Relaxed structures from a DFT study of Mg on Ga's site at the Sb core of the 90° Shockley partial in GaSb (F-43m)

They can include metastable forms and reference structures, such as a clean host or a free molecule. Learned potentials proposed many of the starting structures, and made any amorphous part.

The defect in the dipole's cell (Ga287MgSb288, charge +1), relaxed in r2SCAN:
576
Lattice="21.2393 -21.3152 0.0118 23.7565 21.3152 -0.032 0 0 17.3492" pbc="T T T"
Sb 22.114 -18.204 0.011
Ga 24.592 -17.307 0.011
Sb 24.48 -14.65 0.007
Sb 16.973 -14.628 0.006
Ga 19.478 -13.745 0.008
Ga 26.949 -13.719 0.004
Sb 11.883 -11.081 0.013
Sb 19.438 -11.08 0.006
Sb 26.914 -11.078 0.001
Ga 21.945 -10.204 0.003
Sb 29.424 -7.57 -0.003
Sb 21.976 -7.542 0.005
Ga 24.482 -6.658 0.002
Ga 31.918 -6.705 0.017
Ga 9.308 -6.616 0.014
Ga 16.978 -6.639 -0.003
Sb 31.972 -4.062 0.023
Sb 39.193 -4.101 -0.015
Sb 24.599 -3.996 0.001
Sb 9.213 -3.949 0.016
Ga 4.15 -3.101 0.017
Ga 19.649 -3.106 0
Ga 27.108 -3.102 -0.004
Sb 20.005 -0.458 0
Ga 1.224 0.452 0.032
Sb 22.869 3.102 -0.003
Sb 38.353 3.077 -0.002
Sb 15.526 3.231 0.002
Ga 25.398 4.003 -0.002
Ga 40.843 4.023 -0.021
Ga 18.005 4.052 0.001
Sb 33.103 6.626 0.004
Sb 18.078 6.686 0.008
Sb 25.517 6.663 -0.001
Ga 28.042 7.539 0.003
Ga 35.633 7.541 -0.015
Ga 20.564 7.561 -0.001
Sb 13.125 10.179 -0.011
Sb 20.585 10.209 0.006
Sb 28.075 10.207 -0.002
Ga 15.61 11.049 0.032
Ga 23.073 11.105 -0.005
Ga 30.589 11.101 0.01
Sb 23.028 13.764 -0.007
Sb 30.56 13.773 -0.006
Ga 18.051 14.574 -0.013
Ga 25.522 14.654 -0.011
Sb 25.409 17.315 -0.018
Ga 20.391 18.182 -0.016
Sb 3.766 -0.444 0.098
Ga 8.594 0.434 0.08
Ga 33.121 3.94 0.071
Sb 15.576 13.688 0.08
Ga 34.475 -3.234 0.17
Ga 14.948 0.672 0.335
Sb 34.939 -0.664 0.647
Ga 12.658 0.661 1.339
Sb 37.59 -0.662 1.876
Sb 13.226 -3.854 2.003
Sb 11.879 3.152 2.028
Sb 30.625 -11.101 2.149
Ga 13.171 -6.544 2.093
Ga 15.852 -3.043 2.141
Sb 31.113 -0.595 2.124
Sb 23.721 -0.444 2.15
Ga 26.272 0.452 2.092
Ga 42.498 0.47 2.14
Ga 7.031 4.056 2.122
Ga 14.294 4.141 2.135
Sb 36.923 6.638 2.147
Ga 9.418 7.586 2.104
Sb 21.647 17.292 2.15
Ga 24.119 18.194 2.146
Sb 18.379 -18.191 2.173
Ga 20.868 -17.294 2.179
Sb 20.741 -14.64 2.174
Sb 28.185 -14.621 2.154
Ga 15.678 -13.751 2.174
Ga 23.233 -13.759 2.172
Sb 15.662 -11.073 2.167
Sb 23.187 -11.104 2.17
Ga 33.127 -10.287 2.165
Ga 10.625 -10.157 2.189
Ga 18.18 -10.188 2.177
Ga 25.676 -10.214 2.173
Sb 33.109 -7.663 2.171
Sb 25.696 -7.566 2.171
Sb 10.635 -7.459 2.178
Sb 18.211 -7.518 2.184
Ga 20.736 -6.651 2.176
Ga 28.188 -6.7 2.163
Sb 28.265 -4.054 2.163
Sb 5.455 -3.965 2.194
Sb 20.86 -3.988 2.184
Ga 37.975 -3.27 2.17
Ga 30.744 -3.196 2.18
Ga 23.386 -3.094 2.168
Ga 7.965 -3.021 2.228
Sb 16.408 -0.427 2.243
Ga 18.901 0.447 2.202
Ga 5.078 0.459 2.247
Sb 4.591 3.104 2.17
Sb 19.16 3.103 2.173
Sb 26.658 3.098 2.151
Sb 34.414 3.114 2.241
Ga 29.241 3.947 2.159
Ga 21.658 3.996 2.168
Ga 36.972 3.957 2.154
Sb 29.314 6.629 2.162
Sb 21.778 6.654 2.168
Sb 14.357 6.752 2.174
Ga 31.855 7.504 2.2
Ga 16.855 7.555 2.177
Ga 24.278 7.555 2.166
Sb 16.858 10.189 2.192
Sb 24.316 10.218 2.166
Sb 31.874 10.203 2.175
Ga 19.337 11.084 2.172
Ga 26.822 11.11 2.164
Sb 19.29 13.733 2.171
Sb 26.794 13.777 2.16
Ga 21.766 14.635 2.161
Ga 29.301 14.683 2.166
Sb 23.765 20.854 2.156
Ga 35.575 -6.783 2.285
Sb 35.519 -4.151 2.399
Sb 7.667 -0.357 2.414
Mg 33.58 0.52 2.737
Sb 12.668 -0.375 3.871
Ga 12.072 -2.973 4.225
Sb 41.198 -0.461 4.241
Ga 29.871 0.398 4.203
Ga 38.605 0.447 4.161
Ga 10.677 4.101 4.227
Sb 22.12 -18.202 4.347
Ga 24.598 -17.304 4.35
Sb 24.472 -14.654 4.342
Sb 16.965 -14.646 4.338
Ga 19.473 -13.759 4.342
Ga 26.953 -13.77 4.338
Sb 19.439 -11.095 4.34
Sb 26.898 -11.124 4.337
Ga 29.383 -10.259 4.325
Ga 21.945 -10.215 4.339
Ga 14.392 -10.148 4.328
Sb 21.979 -7.554 4.339
Sb 29.373 -7.629 4.334
Sb 14.408 -7.455 4.302
Ga 31.875 -6.852 4.342
Ga 24.48 -6.66 4.337
Sb 31.853 -4.242 4.335
Sb 24.597 -4.003 4.334
Ga 4.117 -3.116 4.349
Ga 19.614 -3.083 4.348
Ga 27.102 -3.113 4.329
Sb 3.752 -0.455 4.35
Sb 27.368 -0.459 4.305
Ga 1.242 0.459 4.325
Sb 30.484 3.025 4.339
Sb 15.446 3.101 4.28
Sb 22.883 3.102 4.333
Sb 38.313 3.104 4.304
Sb 8.203 3.225 4.324
Ga 17.934 3.981 4.334
Ga 25.414 3.998 4.319
Ga 40.833 4.004 4.304
Sb 18.047 6.636 4.344
Sb 10.655 6.731 4.258
Sb 25.532 6.665 4.327
Ga 20.538 7.528 4.334
Ga 35.635 7.521 4.329
Ga 13.132 7.593 4.341
Ga 28.058 7.553 4.323
Sb 13.119 10.216 4.345
Sb 20.57 10.182 4.335
Sb 28.099 10.23 4.327
Ga 23.058 11.089 4.334
Ga 30.619 11.145 4.334
Sb 23.016 13.749 4.329
Sb 30.624 13.836 4.327
Ga 18.051 14.595 4.348
Ga 25.508 14.639 4.325
Sb 25.385 17.299 4.317
Ga 20.399 18.204 4.311
Sb 11.883 -11.094 4.353
Ga 16.953 -6.602 4.351
Ga 9.389 -6.497 4.355
Sb 39.207 -4.072 4.356
Sb 17.042 -3.929 4.362
Sb 9.411 -3.785 4.357
Sb 19.986 -0.437 4.423
Ga 15.152 0.431 4.393
Ga 22.537 0.452 4.358
Ga 33.122 3.909 4.414
Sb 33.1 6.606 4.407
Ga 15.622 11.03 4.366
Sb 15.598 13.657 4.404
Ga 34.251 -3.271 4.603
Ga 8.784 0.658 4.682
Sb 33.727 -0.719 5.238
Ga 11.068 0.647 5.692
Sb 31.067 -0.703 6.292
Sb 37.637 -0.507 6.418
Ga 42.481 0.454 6.406
Sb 11.826 3.135 6.375
Ga 9.427 7.57 6.447
Sb 18.355 -18.204 6.508
Ga 20.851 -17.308 6.514
Sb 20.731 -14.65 6.515
Sb 28.183 -14.613 6.523
Ga 23.226 -13.77 6.514
Ga 15.697 -13.741 6.505
Sb 15.668 -11.069 6.492
Sb 23.179 -11.112 6.512
Sb 30.627 -11.109 6.491
Ga 33.117 -10.26 6.526
Ga 10.625 -10.162 6.521
Ga 18.187 -10.194 6.506
Ga 25.669 -10.227 6.504
Sb 25.682 -7.578 6.508
Sb 33.108 -7.636 6.534
Sb 10.633 -7.466 6.521
Sb 18.222 -7.53 6.502
Ga 20.744 -6.657 6.506
Ga 28.175 -6.726 6.505
Ga 13.166 -6.549 6.491
Sb 28.224 -4.086 6.51
Sb 5.429 -3.998 6.508
Sb 20.869 -3.998 6.503
Sb 13.214 -3.856 6.479
Ga 30.711 -3.305 6.494
Ga 37.954 -3.171 6.506
Ga 23.395 -3.103 6.505
Ga 7.927 -3.047 6.505
Sb 23.743 -0.454 6.518
Ga 26.252 0.47 6.495
Sb 4.591 3.118 6.508
Sb 19.136 3.09 6.507
Sb 26.64 3.112 6.497
Ga 14.312 4 6.465
Ga 21.649 3.983 6.496
Ga 29.205 3.98 6.472
Ga 37.036 3.984 6.518
Ga 7.043 4.067 6.52
Sb 14.336 6.65 6.488
Sb 21.771 6.646 6.502
Sb 29.298 6.653 6.499
Sb 36.948 6.656 6.495
Ga 16.825 7.52 6.511
Ga 24.277 7.541 6.495
Ga 31.827 7.552 6.538
Sb 16.848 10.163 6.533
Sb 24.313 10.204 6.499
Sb 31.863 10.233 6.515
Ga 19.333 11.053 6.503
Ga 26.819 11.092 6.495
Sb 19.3 13.701 6.499
Sb 26.782 13.758 6.491
Ga 21.766 14.64 6.494
Ga 29.287 14.655 6.489
Sb 21.651 17.302 6.483
Ga 24.125 18.204 6.485
Sb 23.792 20.869 6.458
Ga 35.602 -6.825 6.591
Ga 15.806 -3.005 6.553
Sb 7.333 -0.431 6.612
Ga 4.853 0.457 6.553
Ga 18.673 0.45 6.581
Sb 34.528 3.043 6.629
Sb 35.569 -4.202 6.66
Sb 16.071 -0.346 6.737
Ga 35.213 0.459 7.024
Sb 11.062 -0.409 8.205
Ga 38.896 0.424 8.531
Sb 14.439 -7.512 8.638
Ga 11.715 -3.003 8.551
Sb 27.53 -0.46 8.606
Sb 41.384 -0.47 8.617
Ga 30.115 0.434 8.557
Sb 30.479 3.078 8.635
Ga 10.691 4.082 8.56
Sb 10.647 6.71 8.613
Sb 22.116 -18.204 8.683
Ga 24.594 -17.307 8.685
Sb 16.965 -14.639 8.68
Sb 24.482 -14.65 8.682
Ga 19.473 -13.75 8.685
Ga 26.95 -13.718 8.679
Sb 11.879 -11.096 8.692
Sb 19.434 -11.086 8.682
Sb 26.915 -11.077 8.676
Ga 14.399 -10.192 8.665
Ga 21.942 -10.206 8.68
Ga 29.41 -10.212 8.659
Sb 29.425 -7.567 8.673
Sb 21.974 -7.545 8.682
Ga 24.481 -6.658 8.68
Ga 31.921 -6.707 8.696
Ga 9.306 -6.616 8.69
Ga 16.975 -6.644 8.674
Sb 31.969 -4.057 8.696
Sb 39.204 -4.106 8.651
Sb 17.098 -3.981 8.669
Sb 24.597 -3.996 8.682
Sb 9.212 -3.949 8.691
Ga 4.149 -3.101 8.689
Ga 19.647 -3.107 8.677
Ga 27.107 -3.102 8.676
Sb 20.005 -0.459 8.677
Ga 1.226 0.452 8.698
Ga 22.518 0.455 8.66
Sb 8.266 3.111 8.659
Sb 22.87 3.102 8.67
Sb 38.347 3.054 8.67
Sb 15.527 3.23 8.676
Ga 33.083 3.904 8.728
Ga 25.4 4.004 8.665
Ga 40.838 4.014 8.659
Ga 18.006 4.052 8.674
Sb 33.099 6.601 8.694
Sb 18.078 6.685 8.68
Sb 25.515 6.664 8.671
Ga 13.137 7.547 8.653
Ga 28.04 7.536 8.67
Ga 35.627 7.521 8.662
Ga 20.564 7.561 8.672
Sb 13.126 10.174 8.663
Sb 20.585 10.209 8.677
Sb 28.074 10.206 8.67
Ga 15.616 11.03 8.706
Ga 23.073 11.105 8.667
Ga 30.587 11.102 8.685
Sb 23.028 13.764 8.663
Sb 30.558 13.774 8.669
Ga 18.058 14.568 8.66
Ga 25.522 14.653 8.661
Sb 25.409 17.314 8.652
Ga 20.401 18.178 8.656
Sb 3.768 -0.444 8.768
Ga 8.593 0.434 8.754
Sb 15.589 13.665 8.751
Ga 34.476 -3.269 8.868
Ga 14.948 0.672 9.009
Sb 35.012 -0.696 9.431
Ga 12.657 0.661 10.013
Sb 37.658 -0.67 10.599
Sb 13.223 -3.856 10.678
Sb 11.878 3.151 10.702
Sb 18.386 -18.193 10.846
Sb 20.744 -14.638 10.849
Sb 28.186 -14.621 10.829
Ga 15.65 -13.796 10.85
Ga 23.237 -13.754 10.847
Sb 15.644 -11.105 10.842
Sb 23.193 -11.098 10.844
Sb 30.626 -11.103 10.824
Ga 33.129 -10.294 10.839
Ga 25.683 -10.204 10.847
Sb 33.113 -7.669 10.845
Sb 25.709 -7.551 10.846
Ga 28.205 -6.677 10.839
Ga 13.169 -6.547 10.768
Sb 28.297 -4.021 10.84
Ga 38.008 -3.289 10.849
Ga 23.381 -3.096 10.847
Ga 15.85 -3.045 10.816
Sb 31.099 -0.507 10.802
Sb 23.718 -0.445 10.83
Ga 26.268 0.455 10.774
Ga 42.517 0.471 10.803
Sb 4.592 3.104 10.844
Sb 19.16 3.103 10.847
Sb 26.647 3.101 10.827
Ga 36.931 3.85 10.834
Ga 21.659 3.997 10.842
Ga 29.222 3.959 10.834
Ga 7.032 4.055 10.796
Ga 14.294 4.139 10.809
Sb 29.305 6.636 10.837
Sb 36.881 6.564 10.824
Sb 14.358 6.75 10.848
Sb 21.777 6.655 10.842
Ga 9.418 7.584 10.778
Ga 24.277 7.556 10.84
Sb 24.314 10.219 10.84
Ga 19.34 11.08 10.847
Ga 26.821 11.108 10.838
Sb 19.296 13.728 10.844
Sb 26.792 13.776 10.834
Ga 21.771 14.631 10.835
Ga 29.298 14.686 10.839
Sb 21.654 17.287 10.822
Ga 24.125 18.192 10.82
Sb 23.779 20.853 10.825
Ga 20.874 -17.292 10.853
Ga 10.622 -10.161 10.864
Ga 18.166 -10.207 10.852
Sb 10.633 -7.462 10.852
Sb 18.203 -7.533 10.859
Ga 20.729 -6.658 10.852
Sb 5.453 -3.963 10.867
Sb 20.855 -3.993 10.86
Ga 30.795 -3.165 10.866
Ga 7.963 -3.02 10.902
Sb 16.405 -0.428 10.918
Ga 18.897 0.448 10.876
Ga 5.077 0.459 10.92
Ga 16.858 7.548 10.852
Ga 31.848 7.504 10.876
Sb 16.863 10.18 10.868
Sb 31.87 10.202 10.85
Ga 35.591 -6.826 10.956
Sb 34.285 3.004 10.959
Sb 35.56 -4.197 11.058
Sb 7.666 -0.357 11.088
Ga 33.542 0.437 11.308
Sb 12.666 -0.375 12.545
Ga 12.07 -2.973 12.898
Sb 41.247 -0.465 12.914
Ga 29.879 0.434 12.93
Ga 38.681 0.452 12.862
Ga 10.676 4.1 12.901
Sb 10.656 6.73 12.933
Sb 22.124 -18.201 13.021
Ga 24.601 -17.303 13.024
Sb 24.475 -14.652 13.016
Sb 16.966 -14.648 13.013
Ga 19.474 -13.758 13.015
Ga 26.956 -13.768 13.012
Sb 11.88 -11.105 13.024
Sb 19.44 -11.096 13.014
Sb 26.902 -11.121 13.011
Ga 29.386 -10.255 12.998
Ga 14.388 -10.157 13
Ga 21.947 -10.214 13.013
Sb 21.982 -7.553 13.012
Sb 29.378 -7.623 13.008
Sb 14.405 -7.462 12.974
Ga 31.881 -6.854 13.013
Ga 24.484 -6.657 13.011
Ga 16.949 -6.606 13.024
Ga 9.387 -6.495 13.028
Sb 31.874 -4.239 13.013
Sb 39.224 -4.082 13.041
Sb 24.604 -4 13.008
Sb 17.038 -3.933 13.036
Sb 9.409 -3.784 13.031
Ga 4.116 -3.116 13.025
Ga 19.609 -3.085 13.023
Ga 27.111 -3.11 13.007
Sb 3.754 -0.455 13.025
Sb 27.382 -0.455 12.98
Ga 1.245 0.46 12.999
Ga 22.529 0.453 13.033
Sb 15.446 3.101 12.955
Sb 22.88 3.104 13.009
Sb 30.446 3.054 13.033
Sb 38.324 3.094 12.985
Sb 8.202 3.225 12.999
Ga 17.934 3.981 13.01
Ga 25.411 4.002 13.001
Ga 40.841 4.007 12.975
Sb 18.047 6.636 13.022
Sb 25.529 6.668 13.004
Ga 20.538 7.527 13.01
Ga 35.629 7.507 13.004
Ga 13.133 7.59 13.015
Ga 28.054 7.553 13.004
Sb 13.121 10.213 13.019
Sb 20.57 10.182 13.011
Sb 28.097 10.23 13.003
Ga 15.626 11.019 13.044
Ga 23.058 11.088 13.01
Ga 30.615 11.151 13.006
Sb 23.017 13.748 13.006
Sb 30.621 13.84 12.999
Ga 18.061 14.586 13.025
Ga 25.509 14.638 13
Sb 25.385 17.298 12.993
Ga 20.414 18.195 12.988
Sb 19.98 -0.437 13.097
Ga 15.15 0.431 13.067
Ga 33.069 3.894 13.142
Sb 33.094 6.594 13.076
Sb 15.609 13.645 13.085
Ga 34.286 -3.298 13.221
Ga 8.782 0.658 13.357
Sb 33.791 -0.705 13.747
Ga 11.067 0.647 14.367
Sb 31.143 -0.674 14.962
Sb 37.687 -0.503 15.079
Ga 42.497 0.458 15.091
Sb 11.826 3.135 15.05
Ga 14.312 4.001 15.14
Ga 9.427 7.57 15.12
Sb 23.802 20.868 15.136
Sb 18.36 -18.201 15.182
Ga 20.855 -17.305 15.187
Sb 20.735 -14.647 15.188
Sb 28.183 -14.612 15.198
Ga 23.23 -13.766 15.187
Ga 15.7 -13.739 15.181
Sb 15.669 -11.067 15.165
Sb 23.183 -11.108 15.185
Sb 30.629 -11.108 15.164
Ga 33.119 -10.26 15.198
Ga 10.624 -10.16 15.19
Ga 18.188 -10.193 15.179
Ga 25.673 -10.221 15.177
Sb 25.691 -7.571 15.181
Sb 33.109 -7.636 15.208
Sb 10.633 -7.464 15.192
Sb 18.222 -7.529 15.175
Ga 20.744 -6.656 15.178
Ga 28.185 -6.713 15.179
Ga 13.165 -6.548 15.162
Sb 28.249 -4.07 15.182
Sb 5.428 -3.997 15.184
Sb 20.869 -3.997 15.174
Sb 13.213 -3.856 15.151
Ga 30.742 -3.277 15.168
Ga 37.958 -3.17 15.18
Ga 23.395 -3.102 15.176
Ga 7.926 -3.046 15.18
Ga 15.805 -3.005 15.227
Sb 23.742 -0.453 15.186
Ga 4.851 0.457 15.231
Ga 26.25 0.471 15.168
Sb 4.59 3.118 15.183
Sb 19.135 3.09 15.183
Sb 26.635 3.114 15.179
Ga 21.648 3.984 15.173
Ga 29.197 3.984 15.188
Ga 37.038 3.987 15.19
Ga 7.042 4.068 15.195
Sb 21.771 6.647 15.179
Sb 14.336 6.65 15.164
Sb 29.296 6.656 15.181
Sb 36.95 6.658 15.17
Ga 16.825 7.522 15.19
Ga 24.276 7.542 15.174
Ga 31.824 7.559 15.207
Sb 16.847 10.164 15.215
Sb 24.312 10.205 15.176
Sb 31.862 10.238 15.181
Ga 19.334 11.052 15.181
Ga 26.819 11.093 15.172
Sb 19.302 13.699 15.181
Sb 26.782 13.758 15.168
Ga 21.767 14.639 15.173
Ga 29.286 14.656 15.165
Sb 21.654 17.3 15.166
Ga 24.128 18.203 15.163
Ga 35.6 -6.814 15.254
Sb 35.566 -4.189 15.321
Sb 7.332 -0.43 15.289
Ga 18.67 0.45 15.256
Sb 34.53 3.045 15.299
Sb 16.068 -0.345 15.411
Ga 35.26 0.459 15.603
Sb 11.062 -0.409 16.88
Ga 11.717 -3.003 17.226
Ga 38.897 0.442 17.216
Ga 10.691 4.084 17.235
Ga 14.404 -10.181 17.337
Ga 29.409 -10.213 17.332
Sb 14.441 -7.503 17.31
Sb 17.099 -3.977 17.342
Sb 27.533 -0.461 17.265
Sb 41.382 -0.464 17.293
Ga 30.126 0.41 17.278
Ga 22.519 0.455 17.332
Sb 8.266 3.112 17.334
Sb 30.513 3.064 17.322
Sb 10.647 6.712 17.288
Ga 13.136 7.551 17.328
